| Crystal | Space group | Theory | Mean atomic volume [Å^3/atom] |
|---|---|---|---|
| FeCo2 | R3m, no. 160 | SevenNet-l3i5 (machine-learned potential) | 12 |